Calculated properties

Crystal; Symmetry; Method; Formation energy [eV/atom]
BaSr2Ga2; Cmc21; r2SCAN+rVV10; -0.37